DFT results

Compound  Symmetry  Functional  Result
triclinic C₂H₆OSe  P1̄  r2SCAN+rVV10  hole mass 6° off [11̄1̄] 5.0 m_e; hole mass 11° off [101] 5.8 m_e; hole mass 20° off [110] 9.8 m_e
monoclinic Rb₂LiNp₂S₆  C2/m  r2SCAN+rVV10  effective mass of holes in the b direction 1.6 m_e; a-axis hole mass m_h,a 4.8 m_e; effective mass of holes along c* 30 m_e
hexagonal MgTe  P6₃/mmc  r2SCAN+rVV10  hole eff. mass (ab plane) 1.6 m_e; hole effective mass along [001] 0.38 m_e
trigonal RbMnSbI₆  P312  r2SCAN+U+rVV10  hole eff. mass (ab plane) 10 m_e; hole effective mass along [001] 8.1 m_e